Computed values

formula  space group  system  functional  remark  result
Ga8Te7Se5  P1  -  evGW0  -  computed band gap 2.5 eV
Zn2Te3O8  C2/c  (111) surface  DFT (r2SCAN)  -  surface energy 0.4 J/m2
Tl<sub>2</sub>Pt<sub>3</sub>Sb<sub>2</sub>O<sub>12</sub>  C2/m  -  r2SCAN+rVV10  -  density 7.73 g/cm³; energy above competing phases 81 meV/atom; cohesive energy 4.32 eV/atom
AlH<sub>2</sub>SBr<sub>3</sub>  Pmn2<sub>1</sub>  -  r2SCAN+rVV10  -  formation energy -0.8 eV/atom
Si<sub>41</sub>C<sub>39</sub>  P-4  temperature: 900, bands: hse06, carriers: holes, doping: 19  perturbation theory (r2SCAN)  -  electronic permittivity, as AMSET was given it 6.8
Co<sub>2</sub>Al<sub>4</sub>O<sub>9</sub>  P-3  -  Boltzmann equation in r2SCAN  -  share of the lattice thermal conductivity that is tunnelling between modes at 300 K by the Boltzmann equation in r2SCAN 2.00 %; ratio of the best direction's lattice thermal conductivity to the worst's at 300 K by the Boltzmann equation in r2SCAN 1.03; lattice thermal conductivity in r2SCAN at 300 K in the worst direction 31.6 W/(m K); mean width of the phonons, as a share of their frequency, at 300 K by the Boltzmann equation in r2SCAN 0.50 %; mean lattice thermal conductivity at 300 K by the Boltzmann equation in r2SCAN 32.24 W/(m K)
MgAl<sub>2</sub>Ti<sub>3</sub>O<sub>10</sub>  Amm2  -  hybrid DFT (HSE06)  -  static dielectric constant 19
Ba2CaZn2As2F4  I4/mmm  (105) surface  DFT (r2SCAN)  -  surface energy 0.5 J/m2
Na<sub>6</sub>Mg<sub>3</sub>CrSi<sub>2</sub>O<sub>12</sub>  P1  -  r2SCAN+U  the magnetic order is undecided  largest atomic moment 1.53 μB; magnetisation 0.08 T; lead of parallel spins over the best other order 0.0 meV per magnetic atom
SrCa<sub>3</sub>Al<sub>4</sub>Si<sub>4</sub>  P-6m2  -  isotropic Eliashberg theory in r2SCAN  -  superconducting temperature by isotropic Eliashberg theory 6.0 K
Fe<sub>3</sub>Pd  P4/mmm  -  phonons alone in PBEsol, with the spins held in order, at 300 K  -  phonon-limited resistivity at 300 K 4.11 μΩ cm; phonon-limited mean free path of electrons at 300 K 47.9 nm
PtBe<sub>4</sub>Al (10-10) surface  P6<sub>3</sub>mc  -  DFT (r2SCAN)  -  work function 4.7 eV
TlGe<sub>2</sub>Te<sub>3</sub>  P-31m  -  r2SCAN+rVV10  -  computed band gap 0.0 eV
Ag<sub>3</sub>VSe<sub>4</sub> (100) surface  P-43m  -  DFT (r2SCAN)  -  ionization energy 4.4 eV
SiB2O5  C2  -  DFT (r2SCAN)  -  formation energy -2.6 eV/atom
BePO2N  Cm  (010) surface  DFT (r2SCAN)  -  ionization energy 6.7 eV
CaBe<sub>2</sub>N<sub>2</sub>  I4/mcm  -  TASK  -  computed excess of the least direct gap over the band gap in TASK 0.11 eV
strontium peroxide  Pa-3  gap: G0W0  the Bethe-Salpeter equation (on r2SCAN's bands, from G0W0's gap)  -  computed photon energy of the first bright exciton (counted from G0W0's gap) 4.12 eV
Sb2O2(SO4)  C2/c  (10-1) surface  DFT (r2SCAN)  -  surface energy 0.2 J/m2
Ba<sub>3</sub>AlO<sub>4</sub>F (112) surface  I4/mcm  -  DFT (r2SCAN)  may be polar  surface energy 1.3 J/m2
LaNb3O8  Pmma  wavelength: 633, thickness: 10  DFT (r2SCAN)  -  contrast of the reflectance between polarisations at 633 nm 29 points; mean absorption of a small sphere in water from 400 to 700 nm 7.7 μm² per μm³; mean absorption of a small sphere in water from 700 to 1350 nm 24.8 μm² per μm³; mean ε2 of the transitions between bands from 800 to 2500 nm 11.1
Y<sub>3</sub>C<sub>2</sub>Cl  P-3m1  -  hybrid DFT (HSE06)  -  formation energy -1.0 eV/atom
BeAl<sub>2</sub>GeAs<sub>4</sub>  I-42m  -  DFT (r2SCAN)  -  bulk modulus 75 GPa
VWMo  P3m1  -  DFT (r2SCAN)  -  net magnetic moment 0.0 μB/atom